First-principles data

Sr4PbO5 (C2/m) | r2SCAN | bulk modulus: 95 GPa
Au4Al3 (I4/mmm) | r2SCAN | bulk modulus: 129 GPa
TaMoNiB2 (Imm2) | r2SCAN | bulk modulus: 302 GPa
ordered GeSe0.875S0.125 (P-1) | r²SCAN+rVV10 | bulk modulus: 29 GPa
ordered Na0.5Li1.5BeF4 (Pmma) | r2SCAN | bulk modulus: 58 GPa
HgAl2Si3As4 (C2) | r²SCAN+rVV10 | bulk modulus: 77 GPa
CrB-type NbB | r2SCAN | bulk modulus: 273 GPa
SrAc2O4 (I-42d) | r2SCAN | bulk modulus: 97 GPa
YSc2Se3 (P-3m1) | r2SCAN | bulk modulus: 86 GPa
Li2CuSi2 (I41/amd) | r2SCAN | bulk modulus: 68 GPa
Hf2(CN2)F6 (P4/mbm) | r2SCAN | bulk modulus: 95 GPa
chalcopyrite CdGeAs2 (I-42d) | r2SCAN | bulk modulus: 61 GPa; vs observed: bulk modulus 70 GPa